Sn4GeS4Se6 (Cm), sheet, 1 layer / DFT (LDA) / electron effective mass: 0.33 electron masses